DFT results

[scalar-relativistic r2SCAN] germanium–osmium neutral-atom pair in isolation, lowest electronic state found, the interaction energy over the bare nuclei's repulsion (remark: not checked against measurements): screening function at an interatomic distance of 0.35 Å = 0.0838, screening function at an interatomic distance of 0.4 Å = 0.0652, screening function at an interatomic distance of 0.45 Å = 0.0516, screening function at an interatomic distance of 0.5 Å = 0.0412, screening function at an interatomic distance of 0.6 Å = 0.0259, screening function at an interatomic distance of 0.7 Å = 0.0165
[scalar-relativistic r2SCAN] hydrogen–sodium neutral-atom pair in isolation, lowest electronic state found, the interaction energy over the bare nuclei's repulsion (remark: not checked against measurements): screening function at an interatomic distance of 1.2 Å = 0.00672, screening function at an interatomic distance of 1.3 Å = -0.000857, screening function at an interatomic distance of 1.4 Å = -0.00708
[scalar-relativistic r2SCAN] ruthenium–lutetium neutral-atom pair in isolation, lowest electronic state found, the interaction energy over the bare nuclei's repulsion (remark: not checked against measurements): screening function at an interatomic distance of 1.4 Å = 0.000706, screening function at an interatomic distance of 1.5 Å = 0.000379, screening function at an interatomic distance of 1.6 Å = 0.000163, screening function at an interatomic distance of 1.8 Å = -5.61e-05, screening function at an interatomic distance of 2 Å = -0.000156
[scalar-relativistic r2SCAN] rubidium–tin neutral-atom pair in isolation, lowest electronic state found, the interaction energy over the bare nuclei's repulsion (remark: not checked against measurements): screening function at an interatomic distance of 0.7 Å = 0.0247, screening function at an interatomic distance of 0.8 Å = 0.0171, screening function at an interatomic distance of 0.9 Å = 0.0119, screening function at an interatomic distance of 1 Å = 0.00851, screening function at an interatomic distance of 1.1 Å = 0.00623, screening function at an interatomic distance of 1.2 Å = 0.00464
[scalar-relativistic r2SCAN] rubidium–antimony neutral-atom pair in isolation, lowest electronic state found, the interaction energy over the bare nuclei's repulsion (remark: not checked against measurements): screening function at an interatomic distance of 0.3 Å = 0.122, screening function at an interatomic distance of 0.35 Å = 0.0977, screening function at an interatomic distance of 0.4 Å = 0.0777, screening function at an interatomic distance of 0.45 Å = 0.0619, screening function at an interatomic distance of 0.5 Å = 0.0504, screening function at an interatomic distance of 0.6 Å = 0.0350
[scalar-relativistic r2SCAN] lithium–sodium neutral-atom pair in isolation, lowest electronic state found, the interaction energy over the bare nuclei's repulsion (remark: not checked against measurements): screening function at an interatomic distance of 0.05 Å = 0.727, screening function at an interatomic distance of 0.07 Å = 0.655, screening function at an interatomic distance of 0.1 Å = 0.565, screening function at an interatomic distance of 0.125 Å = 0.500, screening function at an interatomic distance of 0.15 Å = 0.443, screening function at an interatomic distance of 0.2 Å = 0.349
[scalar-relativistic r2SCAN] aluminum–yttrium neutral-atom pair in isolation, lowest electronic state found, the interaction energy over the bare nuclei's repulsion (remark: not checked against measurements): screening function at an interatomic distance of 1.1 Å = 0.0110, screening function at an interatomic distance of 1.2 Å = 0.00813, screening function at an interatomic distance of 1.3 Å = 0.00587, screening function at an interatomic distance of 1.4 Å = 0.00421, screening function at an interatomic distance of 1.5 Å = 0.00302, screening function at an interatomic distance of 1.6 Å = 0.00216
[scalar-relativistic r2SCAN] manganese–hafnium neutral-atom pair in isolation, lowest electronic state found, the interaction energy over the bare nuclei's repulsion (remark: not checked against measurements; lacks spin-orbit coupling, which matters here): screening function at an interatomic distance of 1.6 Å = 0.000152, screening function at an interatomic distance of 1.8 Å = -3.22e-05, screening function at an interatomic distance of 2 Å = -8.72e-05
[scalar-relativistic r2SCAN] calcium–molybdenum neutral-atom pair in isolation, lowest electronic state found, the interaction energy over the bare nuclei's repulsion (remark: not checked against measurements): screening function at an interatomic distance of 0.6 Å = 0.0424, screening function at an interatomic distance of 0.7 Å = 0.0299, screening function at an interatomic distance of 0.8 Å = 0.0206, screening function at an interatomic distance of 0.9 Å = 0.0141, screening function at an interatomic distance of 1 Å = 0.00992, screening function at an interatomic distance of 1.1 Å = 0.00701
[scalar-relativistic r2SCAN] hafnium–iridium neutral-atom pair in isolation, lowest electronic state found, the interaction energy over the bare nuclei's repulsion (remark: not checked against measurements): screening function at an interatomic distance of 1 Å = 0.00339
[scalar-relativistic r2SCAN] iron–strontium neutral-atom pair in isolation, lowest electronic state found, the interaction energy over the bare nuclei's repulsion (remark: not checked against measurements): screening function at an interatomic distance of 0.6 Å = 0.0382, screening function at an interatomic distance of 0.7 Å = 0.0260, screening function at an interatomic distance of 0.8 Å = 0.0169, screening function at an interatomic distance of 0.9 Å = 0.0110, screening function at an interatomic distance of 1 Å = 0.00730, screening function at an interatomic distance of 1.1 Å = 0.00491
[scalar-relativistic r2SCAN] hydrogen–calcium neutral-atom pair in isolation, lowest electronic state found, the interaction energy over the bare nuclei's repulsion (remark: not checked against measurements): screening function at an interatomic distance of 0.25 Å = 0.305, screening function at an interatomic distance of 0.3 Å = 0.258, screening function at an interatomic distance of 0.35 Å = 0.216, screening function at an interatomic distance of 0.4 Å = 0.180, screening function at an interatomic distance of 0.45 Å = 0.150, screening function at an interatomic distance of 0.5 Å = 0.125
[scalar-relativistic r2SCAN] sodium–bismuth neutral-atom pair in isolation, lowest electronic state found, the interaction energy over the bare nuclei's repulsion (remark: not checked against measurements): screening function at an interatomic distance of 0.6 Å = 0.0358, screening function at an interatomic distance of 0.7 Å = 0.0251, screening function at an interatomic distance of 0.8 Å = 0.0181
[scalar-relativistic r2SCAN] palladium–barium neutral-atom pair in isolation, lowest electronic state found, the interaction energy over the bare nuclei's repulsion (remark: not checked against measurements): screening function at an interatomic distance of 1.4 Å = 0.00150, screening function at an interatomic distance of 1.5 Å = 0.000970, screening function at an interatomic distance of 1.6 Å = 0.000593, screening function at an interatomic distance of 1.8 Å = 0.000140, screening function at an interatomic distance of 2 Å = -7.84e-05, screening function at an interatomic distance of 2.2 Å = -0.000178
[scalar-relativistic r2SCAN] neon–manganese neutral-atom pair in isolation, lowest electronic state found, the interaction energy over the bare nuclei's repulsion (remark: not checked against measurements): screening function at an interatomic distance of 1.5 Å = 0.00211, screening function at an interatomic distance of 1.6 Å = 0.00147, screening function at an interatomic distance of 1.8 Å = 0.000779, screening function at an interatomic distance of 2 Å = 0.000463, screening function at an interatomic distance of 2.2 Å = 0.000302, screening function at an interatomic distance of 2.4 Å = 0.000206
[scalar-relativistic r2SCAN] magnesium–barium neutral-atom pair in isolation, lowest electronic state found, the interaction energy over the bare nuclei's repulsion (remark: not checked against measurements): screening function at an interatomic distance of 1.8 Å = 0.00178, screening function at an interatomic distance of 2 Å = 0.00108, screening function at an interatomic distance of 2.2 Å = 0.000658, screening function at an interatomic distance of 2.4 Å = 0.000395, screening function at an interatomic distance of 2.6 Å = 0.000236, screening function at an interatomic distance of 2.8 Å = 0.000150
[scalar-relativistic r2SCAN] sulfur–cesium neutral-atom pair in isolation, lowest electronic state found, the interaction energy over the bare nuclei's repulsion (remark: not checked against measurements): screening function at an interatomic distance of 0.6 Å = 0.0439, screening function at an interatomic distance of 0.7 Å = 0.0310, screening function at an interatomic distance of 0.8 Å = 0.0227, screening function at an interatomic distance of 0.9 Å = 0.0173, screening function at an interatomic distance of 1 Å = 0.0133, screening function at an interatomic distance of 1.1 Å = 0.0101
[scalar-relativistic r2SCAN] germanium–bromine neutral-atom pair in isolation, lowest electronic state found, the interaction energy over the bare nuclei's repulsion (remark: not checked against measurements): screening function at an interatomic distance of 0.25 Å = 0.176, screening function at an interatomic distance of 0.3 Å = 0.137, screening function at an interatomic distance of 0.35 Å = 0.106, screening function at an interatomic distance of 0.4 Å = 0.0846, screening function at an interatomic distance of 0.45 Å = 0.0681, screening function at an interatomic distance of 0.5 Å = 0.0551
[scalar-relativistic r2SCAN] iron–cobalt neutral-atom pair in isolation, lowest electronic state found, the interaction energy over the bare nuclei's repulsion (remark: not checked against measurements): screening function at an interatomic distance of 0.6 Å = 0.0341, screening function at an interatomic distance of 0.7 Å = 0.0216
[scalar-relativistic r2SCAN] cadmium–lanthanum neutral-atom pair in isolation, lowest electronic state found, the interaction energy over the bare nuclei's repulsion (remark: not checked against measurements): screening function at an interatomic distance of 0.35 Å = 0.0865, screening function at an interatomic distance of 0.4 Å = 0.0690, screening function at an interatomic distance of 0.45 Å = 0.0557, screening function at an interatomic distance of 0.5 Å = 0.0455, screening function at an interatomic distance of 0.6 Å = 0.0302, screening function at an interatomic distance of 0.7 Å = 0.0207
[scalar-relativistic r2SCAN] lithium–argon neutral-atom pair in isolation, lowest electronic state found, the interaction energy over the bare nuclei's repulsion (remark: not checked against measurements): screening function at an interatomic distance of 0.6 Å = 0.0857, screening function at an interatomic distance of 0.7 Å = 0.0669, screening function at an interatomic distance of 0.8 Å = 0.0538, screening function at an interatomic distance of 0.9 Å = 0.0430, screening function at an interatomic distance of 1 Å = 0.0334, screening function at an interatomic distance of 1.1 Å = 0.0252
[scalar-relativistic r2SCAN] titanium–krypton neutral-atom pair in isolation, lowest electronic state found, the interaction energy over the bare nuclei's repulsion (remark: not checked against measurements; r2SCAN's free Ti atom has a configuration that isn't the lowest in CCSD(T)): screening function at an interatomic distance of 1.5 Å = 0.00257, screening function at an interatomic distance of 1.6 Å = 0.00189, screening function at an interatomic distance of 1.8 Å = 0.00102, screening function at an interatomic distance of 2 Å = 0.000522, screening function at an interatomic distance of 2.2 Å = 0.000254, screening function at an interatomic distance of 2.4 Å = 0.000118
[scalar-relativistic r2SCAN] an isolated pair of neutral Cl and Pt atoms, lowest electronic state found, the interaction energy over the bare nuclei's repulsion (remark: not checked against measurements; lacks spin-orbit coupling, which matters here): screening function at an interatomic distance of 1.6 Å = 0.000291, screening function at an interatomic distance of 1.8 Å = -0.000167, screening function at an interatomic distance of 2 Å = -0.000356
[scalar-relativistic r2SCAN] bromine–lead neutral-atom pair in isolation, lowest electronic state found, the interaction energy over the bare nuclei's repulsion (remark: not checked against measurements): screening function at an interatomic distance of 0.35 Å = 0.0832, screening function at an interatomic distance of 0.4 Å = 0.0657, screening function at an interatomic distance of 0.45 Å = 0.0522, screening function at an interatomic distance of 0.5 Å = 0.0413, screening function at an interatomic distance of 0.6 Å = 0.0268, screening function at an interatomic distance of 0.7 Å = 0.0183